First-principles data

[rev-vdW-DF2] SiF2N(CH3)2(ads) → N(CH3)2(ads) + SiF2(ads) on hexagonal MoSi2(10-11) (Si termination): N-Si bond length in the transition state (breaking bond) = 2.86 Å, rigid-slab imaginary frequency at the first-order saddle point, given as a positive number = 87 cm^-1, Q_ads^TS (Bader, net) = -0.76 e, ZPE correction to the forward barrier = -0.05 eV
[rev-vdW-DF2] reaction cyclo[C(CH3)N(CH3)SiHN(CH3)]* → SiHN(C(CH3)(NCH3))(CH3)* on Ir(111): N-Si bond length in the transition state (breaking bond) = 2.33 Å, rigid-slab imaginary frequency at the first-order saddle point, given as a positive number = 293 cm^-1, Q_ads^TS (Bader, net) = 0.66 e, ZPE correction to the forward barrier = -0.05 eV
[rev-vdW-DF2] the reaction SiI2N(C(CH3)(NCH3))(CH3)* → Me-amd* + SiI2* on Si-terminated CoSi2(111), Me-amd: N,N'-dimethylacetamidinate: N-Si bond length in the transition state (breaking bond) = 2.44 Å, rigid-slab imaginary frequency at the first-order saddle point, given as a positive number = 114 cm^-1, Q_ads^TS (Bader, net) = -0.52 e, ZPE correction to the forward barrier = -0.02 eV